With r2SCAN+rVV10, we obtain for HfS2Se4Zr2 (space group P3m1, trigonal) (-0.75% equibiaxial strain in (0001)) (remark: doubtful: two programs disagree under rev-vdW-DF2) a theoretical electronic band gap of 0.50 eV. Calculations on Ba2AgAuIn (space group Imm2) (-1.2% uniaxial strain along [010]) with DFT-LDA yield a theoretical electronic band gap of 0.00 eV. With HSE, we obtain for intermetallic Ti2FePdBi2 (space group I-42d, tetragonal) (at 2.5 GPa) a theoretical electronic band gap of 1.00 eV. Calculations on As4Mg2SiSn (space group I-4, tetragonal) (+1% equibiaxial strain in (100)) with HSE yield a theoretical electronic band gap of 1.86 eV. Calculations on Cl3CoCuI (space group P1, triclinic) with GGA-PBEsol yield a theoretical electronic band gap of 0.00 eV. Calculations on hafnium tin platinum selenide (HfSnPtSe6) (space group R3, rhombohedral) with TM yield a theoretical electronic band gap of 0.96 eV. Calculations on PbSe2Te2Zn3 (space group Pmm2, orthorhombic) (lattice parameters set to CdZn3Se2Te2 values) with r2SCANh yield a theoretical electronic band gap of 1.47 eV. With r²SCAN, we obtain for tantalum oxide (Ta6O) (space group C2/m, monoclinic) (at 9 GPa) a theoretical electronic band gap of 0.00 eV.